Calculated properties

barium calcium fluoride BaCaF4 in R-3m, no. 166 | GGA-PBE | V/N: 17.2 Å^3/atom
cesium bismuth antimonide Cs12BiSb3 in Pm-3m, no. 221 | GGA-PBE | V/N: 51.8 Å^3/atom